Computed values

crystal & symmetry & system & functional & remark & result \\
\hline
2H-MoS2 & P63/mmc & P on S's site next to Re on Mo's site, 2H polytype, at the measured lattice, charge 0, atom: P with 1 Re at 2.42 Å, 2 Mo at 2.44 Å and 2 S at 3.13 Å, part of the defect & r²SCAN ΔSCF & such values missed their lab check, which had only other elements & P 2p binding energy minus that of phosphorus substituting for sulfur in charge state -1 0.69 eV; initial-state component of the P 2p XPS chemical shift, referenced to phosphorus substituting for sulfur in the -1 charge state 0.65 eV; final-state relaxation contribution to the P 2p BE shift (reference: P on the S sublattice at charge -1) 0.04 eV \\
zinc blende gallium phosphide & - & point defect Se$_{P}$, charge +1, atom: P with 4 Ga at 2.34 to 2.37 Å, 3.9 Å from the defect & HSE06 ΔSCF on r²SCAN geometries & such values missed their lab check, which had only other elements; one k-point can split like atoms by about 0.3 eV & P 2p core-level binding energy shift from the defect-free crystal 0.34 eV \\
hafnon (hafnium silicate) & - & P$_{Si}$–H$_{i}$ pair, charge -2, atom: P with 3 O at 1.57 to 1.60 Å and 1 Si at 2.30 Å, part of the defect & PBEsol ΔSCF on r²SCAN geometries & such values missed their lab check, which had only other elements & P 2p binding energy minus that of phosphorus substituting for silicon in charge state +1 -2.85 eV \\